Nb2Fe3Co9P7 (P-6) | r²SCAN | formation energy per atom: -0.60 eV/atom
Mo2Au2CO2 (R-3m), (0001) surface | r²SCAN | surface energy per unit area: 0.04 J/m2
Li2(NH3)Te (C2/m, no. 12) | vdW-DF3-opt2 | computed bandgap: 2.07 eV
PdRuIr2Te8 (P-1, no. 2) | r2SCAN+rVV10 | theoretical density: 9.73 g/cm3 | decomposition energy (negative if stable): 49 meV per atom | atomisation energy per atom: 4.18 eV/atom | Fermi-level density of states: 0.60 per eV per atom
AgCd2AlS4 (I-42m, no. 121), (101) facet | r²SCAN (remark: may be polar) | surface energy per unit area: 0.69 J/m2
TaNb2Re3 (Pm, no. 6) | r²SCAN | modulus of rigidity: 105 GPa | elastic modulus: 281 GPa
Hf3Si2As4 (Pmmn) | r²SCAN | formation energy per atom: -0.79 eV/atom
BeAl2C2 (I-42d, no. 122), (110) facet | r²SCAN | ionisation energy: 5.04 eV
olivine-type Mn2GeTe4 | HSE06 | computed bandgap: 0.00 eV
Ca4Ta2O9 (P2_1/c, no. 14) | r²SCAN | theoretical density: 5.79 g/cm3 | decomposition energy (negative if stable): -35 meV per atom | atomisation energy per atom: 6.66 eV/atom
Ga2Al4O9 (C2/m) | DD-r2SCANH with spin-orbit coupling | DD-r²SCANH Eg(min. direct) − Eg(fundamental): 0.10 eV
MgPdTeO6 (P321, no. 150) | r²SCAN | r2SCAN-calculated ε_inf: 5.78
NaY3SiS7 (P63) | r²SCAN | formation energy per atom: -1.85 eV/atom
La3OsSbSiO2Br (P4/nmm, no. 129) | r2SCAN+rVV10 | compression modulus: 76 GPa
NbSbO4 (C2/c, no. 15) | r²SCAN | formation energy per atom: -2.20 eV/atom
Pb2(PO4)Cl (P2_1/c, no. 14) | r²SCAN | V/N: 18.4 A^3/atom